DFT results

HSE06 predicts that Cd substituting for B (site 2 of 5) in MgB7 [C2/m] (1 in 56) has a substitution energy of 7.1 eV.
PET-OMat-S (machine-learned potential) predicts that an iridium atom occupying a cobalt lattice site (IrCo) (site 1 of 3) in RuCo5Al6 [C2/m, monoclinic] (1 in 15) has a substitution energy of -0.7 eV.